DFT results

According to r²SCAN, MnNiS4 (space group P21/c) has a volumetric mass density of 3.97 g cm⁻³, a ΔE vs. competing phases of 52 meV/atom, a cohesive energy of 3.84 eV/atom and a density of states at the Fermi energy of 0.14 per eV per atom.
At the GGA-PBEsol level, Ti9V3Ga4 (space group R32) shows a volumetric mass density of 5.95 g cm⁻³ and a density of states at the Fermi energy of 1.51 per eV per atom.